Calculated properties

## MoTi₃N₅ (space group C2/m, No. 12)
r2SCAN meta-GGA results
formation energy: -1.47 eV/atom

## Li3Te2 (space group C2/m)
r2SCAN meta-GGA results
formation energy: -1.01 eV/atom

## RuZrP₂ (space group Pnma, No. 62), ISPIN = 1
r2SCAN+rVV10 results
formation energy: -0.87 eV/atom

## SbPSe₄ (space group C2/m, No. 12)
r2SCAN+rVV10 results
formation energy: -0.13 eV/atom